When Sr₄SiSe₂ [P6₃/mmc] is calculated with DFT-r2SCAN, the ρ is 4.02 g cm⁻³, the energy above the convex hull of competing phases is 200 meV/atom and the cohesive energy is 3.77 eV atom⁻¹.